Computed values

1. amorphous 2:1:1 indium-gallium-zinc oxide, O atom (bonded to 2 In and 2 Zn; 3.29 Å from the defect) at interstitial H (charge +1; as a hydroxyl; nearest metals Zn at 2.6 Å, In at 2.6 Å, In at 2.6 Å, Zn at 3.0 Å and Ga at 3.0 Å): r2SCAN meta-GGA (remark: such values missed their lab check; a learned potential made the glass) ¹⁷O NMR quadrupolar coupling parameter C_Q 1.73 MHz, asymmetry parameter of the nuclear quadrupole interaction 0.82
2. amorphous In-Ga-Zn oxide (In:Ga:Zn = 1:3:6), O atom (bonded to 1 In, 1 Ga and 1 Zn at 1.82 to 2.08 Å), defect-free, quenched sample 2: LAK on r2SCAN geometries (remark: such values missed their lab check; a learned potential made the glass) ¹⁷O NMR quadrupolar coupling parameter C_Q 4.95 MHz
3. amorphous 2:2:1 indium-gallium-zinc oxide, O atom (bonded to 2 In and 1 Ga at 1.79 to 2.24 Å), quenched, defect-free, sample ID 3: HSE06 on r2SCAN geometries (remark: such values missed their lab check; a learned potential made the glass) ¹⁷O NMR quadrupolar coupling parameter C_Q 5.30 MHz
4. amorphous In-Ga-Zn oxide (In:Ga:Zn = 1:1:4), O atom (bonded to 1 Ga and 3 Zn; 2.87 Å from the defect) at an O vacancy holding one H (charge +1; as H on metal; the missing O was bonded to 2 Ga and 1 Zn; nearest metals Zn at 1.9 Å, Ga at 1.9 Å, Ga at 1.9 Å, Ga at 3.2 Å and Ga at 3.4 Å): r2SCAN meta-GGA (remark: such values missed their lab check; a learned potential made the glass) ¹⁷O NMR quadrupolar coupling parameter C_Q -3.01 MHz, asymmetry parameter of the nuclear quadrupole interaction 0.14
5. amorphous 3:1:2 indium-gallium-zinc oxide, O atom (bonded to 2 In, 1 Ga and 1 Zn; to 1 In, 1 Ga and 2 Zn without the defect; 3.08 Å from the defect) at an O vacancy (charge +2; the missing O was bonded to 2 In and 1 Ga; nearest metals In at 2.2 Å, In at 2.5 Å, Ga at 3.0 Å, Ga at 3.1 Å and In at 3.3 Å): HSE06 on r2SCAN geometries (remark: such values missed their lab check; a learned potential made the glass; includes a lasting rearrangement of the glass) ¹⁷O NMR quadrupolar coupling parameter C_Q -1.79 MHz
6. low-density non-crystalline InGaZnO₄ (mass density 5.24 g/cm³), O atom (bonded to 2 In and 2 Zn; 3.50 Å from the defect) at an O vacancy holding one H (charge +1; as H on metal; the missing O was bonded to 2 In, 1 Ga and 1 Zn; nearest metals Ga at 1.8 Å, Zn at 2.0 Å, In at 2.5 Å, In at 3.1 Å and In at 3.7 Å): LAK on r2SCAN geometries (remark: such values missed their lab check; a learned potential made the glass; the sign means little, as η is near 1) ¹⁷O NMR quadrupolar coupling parameter C_Q -1.13 MHz
7. amorphous indium zinc oxide with an atomic In:Zn ratio of 1:3, O atom (bonded to 4 Zn at 1.94 to 1.98 Å), quenched, defect-free, sample ID 1: HSE06 on r2SCAN geometries (remark: such values missed their lab check; a learned potential made the glass) ¹⁷O NMR quadrupolar coupling parameter C_Q 3.08 MHz
8. amorphous 1:2:1 indium-gallium-zinc oxide, O atom (bonded to 1 In and 3 Ga; to 2 In and 2 Ga without the defect; 2.14 Å from the defect) at an O vacancy (charge +2; the missing O was bonded to 1 In and 2 Ga; nearest metals In at 1.8 Å, Ga at 1.9 Å, Ga at 2.2 Å, Ga at 3.5 Å and Zn at 3.7 Å): LAK on r2SCAN geometries (remark: such values missed their lab check; a learned potential made the glass; includes a lasting rearrangement of the glass) ¹⁷O NMR quadrupolar coupling parameter C_Q 2.85 MHz
9. amorphous 5:1:3 indium-gallium-zinc oxide, O atom (bonded to 4 In; 3.95 Å from the defect) at an O vacancy (charge +2; the missing O was bonded to 4 In; nearest metals In at 2.1 Å, In at 2.4 Å, In at 2.5 Å, In at 2.6 Å and Zn at 3.7 Å): LAK on r2SCAN geometries (remark: such values missed their lab check; a learned potential made the glass; the sign means little, as η is near 1) ¹⁷O NMR quadrupolar coupling parameter C_Q 2.02 MHz
10. amorphous 2:1:2 indium-gallium-zinc oxide, O atom (bonded to 1 In, 1 Ga and 2 Zn; 2.79 Å from the defect) at interstitial H (charge -1; as H on metal; nearest metals Zn at 1.5 Å, Zn at 1.9 Å, Zn at 2.3 Å, In at 2.7 Å and Zn at 3.3 Å): r2SCAN meta-GGA (remark: such values missed their lab check; a learned potential made the glass; usually not the lowest form at this charge; includes a lasting rearrangement of the glass) ¹⁷O NMR quadrupolar coupling parameter C_Q -2.86 MHz, asymmetry parameter of the nuclear quadrupole interaction 0.65
11. amorphous In-Ga-Zn oxide (In:Ga:Zn = 5:1:6), O atom (bonded to 4 In; 3.70 Å from the defect) at interstitial H (charge +1; as a hydroxyl; nearest metals Zn at 2.4 Å, Zn at 2.5 Å, In at 2.5 Å, Zn at 2.5 Å and Ga at 2.6 Å): r2SCAN meta-GGA (remark: such values missed their lab check; a learned potential made the glass) ¹⁷O NMR quadrupolar coupling parameter C_Q -2.73 MHz, asymmetry parameter of the nuclear quadrupole interaction 0.28
12. amorphous 4:2:3 indium-gallium-zinc oxide, O atom (bonded to 2 In and 2 Zn at 1.95 to 2.19 Å), quenched, defect-free, sample ID 1: HSE06 on r2SCAN geometries (remark: such values missed their lab check; a learned potential made the glass) ¹⁷O NMR quadrupolar coupling parameter C_Q -2.35 MHz
13. amorphous indium gallium oxide with an atomic In:Ga ratio of 3:1, O atom (bonded to 2 In and 1 Ga at 1.85 to 2.17 Å), quenched, defect-free, sample ID 2: LAK on r2SCAN geometries (remark: such values missed their lab check; a learned potential made the glass) ¹⁷O NMR quadrupolar coupling parameter C_Q 5.16 MHz
14. amorphous 2:3:1 indium-gallium-zinc oxide, O atom (bonded to 2 In, 1 Ga and 1 Zn; 3.94 Å from the defect) at an O vacancy (charge 0; the missing O was bonded to 1 In and 2 Ga; nearest metals Ga at 1.4 Å, Ga at 1.7 Å, In at 2.3 Å, Ga at 3.5 Å and Zn at 3.6 Å): HSE06 on r2SCAN geometries (remark: such values missed their lab check; a learned potential made the glass; the sign means little, as η is near 1) ¹⁷O NMR quadrupolar coupling parameter C_Q -2.36 MHz
15. a-In₂O₃, O atom (bonded to 4 In; to 3 In without the defect; 2.83 Å from the defect) at an O vacancy holding two H (charge 0; as two H on metals; the missing O was bonded to 4 In; nearest metals In at 2.0 Å, In at 2.1 Å, In at 2.9 Å, In at 3.2 Å and In at 3.6 Å): LAK on r2SCAN geometries (remark: such values missed their lab check; a learned potential made the glass; the structure isn't a minimum in HSE06) ¹⁷O NMR quadrupolar coupling parameter C_Q 3.17 MHz
16. amorphous In-Ga-Zn oxide (In:Ga:Zn = 1:3:2), O atom (bonded to 3 In and 1 Zn at 1.92 to 2.25 Å), defect-free, quenched sample 5: r2SCAN meta-GGA (remark: such values missed their lab check; a learned potential made the glass) ¹⁷O NMR quadrupolar coupling parameter C_Q 1.30 MHz, asymmetry parameter of the nuclear quadrupole interaction 0.77
17. amorphous Ga-Zn oxide (Ga:Zn = 1:5), O atom (bonded to 4 Zn; 3.21 Å from the defect) at interstitial H (charge -1; as a hydroxyl; nearest metals Zn at 2.2 Å, Ga at 2.3 Å, Zn at 2.5 Å, Zn at 2.6 Å and Zn at 2.7 Å): HSE06 on r2SCAN geometries (remark: such values missed their lab check; a learned potential made the glass; metals trap two of the electrons, and in HSE06 such forms are almost never as stable as charge +1; includes a lasting rearrangement of the glass) ¹⁷O NMR quadrupolar coupling parameter C_Q -3.30 MHz
18. amorphous In-Ga oxide (In:Ga = 2:1), O atom (bonded to 3 In and 1 Ga; 3.05 Å from the defect) at an O vacancy holding one H (charge +1; as H on metal; the missing O was bonded to 3 In and 1 Ga; nearest metals In at 2.1 Å, Ga at 2.1 Å, In at 2.4 Å, In at 2.6 Å and In at 3.3 Å): HSE06 on r2SCAN geometries (remark: such values missed their lab check; a learned potential made the glass) ¹⁷O NMR quadrupolar coupling parameter C_Q 2.13 MHz
19. a-Ga₂O₃, O atom (bonded to 3 Ga; 2.94 Å from the defect) at an O vacancy holding one H (charge +1; as H on metal; the missing O was bonded to 3 Ga; nearest metals Ga at 1.8 Å, Ga at 2.0 Å, Ga at 2.3 Å, Ga at 3.1 Å and Ga at 3.2 Å): LAK on r2SCAN geometries (remark: such values missed their lab check; a learned potential made the glass) ¹⁷O NMR quadrupolar coupling parameter C_Q 4.33 MHz
20. amorphous In-Ga oxide (In:Ga = 1:1), O atom (bonded to 3 In and 1 Ga at 1.86 to 2.23 Å), defect-free, quenched sample 4: r2SCAN with semicore states (remark: such values missed their lab check; a learned potential made the glass) ¹⁷O NMR quadrupolar coupling parameter C_Q 2.12 MHz
21. amorphous 1:1:2 indium-gallium-zinc oxide, O atom (bonded to 1 Ga and 2 Zn; 3.70 Å from the defect) at an O vacancy (charge 0; the missing O was bonded to 2 Ga and 1 Zn; nearest metals Ga at 1.5 Å, Ga at 1.8 Å, Ga at 3.2 Å, Zn at 3.3 Å and Zn at 3.4 Å): r2SCAN meta-GGA (remark: such values missed their lab check; a learned potential made the glass; includes a lasting rearrangement of the glass) ¹⁷O NMR quadrupolar coupling parameter C_Q 5.28 MHz, asymmetry parameter of the nuclear quadrupole interaction 0.52
22. amorphous gallium zinc oxide with an atomic Ga:Zn ratio of 1:2, O atom (bonded to 2 Ga and 1 Zn; to 2 Ga without the defect; 3.43 Å from the defect) at an O vacancy holding two H (charge 0; as two H on metals; the missing O was bonded to 2 Ga and 1 Zn; nearest metals Ga at 1.8 Å, Zn at 2.0 Å, Zn at 2.5 Å, Zn at 2.6 Å and Zn at 3.5 Å): LAK on r2SCAN geometries (remark: such values missed their lab check; a learned potential made the glass; includes a lasting rearrangement of the glass) ¹⁷O NMR quadrupolar coupling parameter C_Q 4.66 MHz
23. amorphous Ga-Zn oxide (Ga:Zn = 5:1), O atom (bonded to 2 Ga and 1 Zn; 3.57 Å from the defect) at an O vacancy holding two H (charge 0; as two H on metals; the missing O was bonded to 2 Ga and 2 Zn; nearest metals Zn at 1.8 Å, Ga at 2.0 Å, Ga at 2.1 Å, Zn at 2.3 Å and Ga at 3.3 Å): LAK on r2SCAN geometries (remark: such values missed their lab check; a learned potential made the glass) ¹⁷O NMR quadrupolar coupling parameter C_Q 4.82 MHz